| Compound | System | Theory | Remark | Segregation energy from its most stable site in bulk Ru (negative if bound) [eV] |
|---|---|---|---|---|
| interstitial O at the asymmetric 64° grain boundary (8 -9 1 12)/(3 2 -5 -18) in hcp Ru | site ranked 134 of 159 from the most stable by a learned potential, 0.8 solute atoms per nm² | PBEsol | not checked against measurements | -0.29 |